First-principles data

WC run on Sr3Ca2Bi2O2 (space group No. 115) finished: calculated smallest direct gap = 0.540 eV